Q: What does PBEsol+DMFT give for a ruthenium atom occupying a cobalt lattice site (site 1 of 2) in tetragonal Mn₂IrCo₂PtAl₂ (P4̄m2, no. 115) (1 out of 8)?
A: The largest lasting moment of a d shell in the paramagnet is 3.591 μB and the largest instantaneous moment of a d shell is 3.748 μB.

Q: What does PBEsol+DMFT give for rhombohedral NiGaSnSiO₆ (R3, no. 146)?
A: The largest lasting moment of a d shell in the paramagnet is 1.911 μB and the largest instantaneous moment of a d shell is 1.938 μB.

Task: estimate the PBEsol+DMFT result for rhombohedral Ni₆AgS₈ (R3̄, no. 148).
Answer: largest lasting moment of a d shell in the paramagnet 0.137 μB and largest instantaneous moment of a d shell 1.084 μB

Task: estimate the PBEsol+DMFT result for tetragonal Ba₂Pb₂Ta₃NbO₁₂ (I4mm, no. 107).
Answer: largest lasting moment of a d shell in the paramagnet 0.618 μB, largest instantaneous moment of a d shell 1.669 μB and mass enhancement of the quasiparticles 1.281

Q: What does PBEsol+DMFT give for the (100) surface of MgTaRh2 (I4/mmm) (4.2 Å film)?
A: The largest lasting moment of a d shell in the paramagnet is 0.054 μB, the largest instantaneous moment of a d shell is 1.180 μB and the mass enhancement of the quasiparticles is 1.050.

Q: What does PBEsol+DMFT give for monoclinic iron(II) tantalate (C2/m, no. 12)?
A: The largest lasting moment of a d shell in the paramagnet is 3.874 μB and the largest instantaneous moment of a d shell is 3.893 μB.

Q: What does PBEsol+DMFT give for the (100) surface of LaRhPtAl2 (P4/nmm) (4.3 Å film)?
A: The largest lasting moment of a d shell in the paramagnet is 0.020 μB, the largest instantaneous moment of a d shell is 1.161 μB and the mass enhancement of the quasiparticles is 1.010.

Q: What does PBEsol+DMFT give for a tin atom occupying a tantalum lattice site in L21 TaCo₂Al (1 out of 8)?
A: The largest lasting moment of a d shell in the paramagnet is 0.515 μB and the largest instantaneous moment of a d shell is 1.462 μB.

Q: What does PBEsol+DMFT give for neutral aluminum on the manganese site (next to 4 Fe and 4 Mn) in cubic Mn₂FeAl (F4̄3m, no. 216) (32-site supercell)?
A: The largest lasting moment of a d shell in the paramagnet is 3.193 μB and the largest instantaneous moment of a d shell is 3.446 μB.

Q: What does PBEsol+DMFT give for Be substituting for Co in Co2B (I4/mcm) (1 in 16)?
A: The largest lasting moment of a d shell in the paramagnet is 0.453 μB and the largest instantaneous moment of a d shell is 1.492 μB.

Q: What does PBEsol+DMFT give for the cubic WCr₃ (110) surface (Fm3̄m, no. 225) (10.3 Å thick film)?
A: The largest lasting moment of a d shell in the paramagnet is 0.513 μB, the largest instantaneous moment of a d shell is 2.204 μB and the mass enhancement of the quasiparticles is 1.312.

Q: What does PBEsol+DMFT give for the hexagonal Ti₂ZnAl₃ (101̄0) surface (P6₃/mmc, no. 194) (8.9 Å thick film)?
A: The largest lasting moment of a d shell in the paramagnet is 0.480 μB, the largest instantaneous moment of a d shell is 1.734 μB and the mass enhancement of the quasiparticles is 1.326.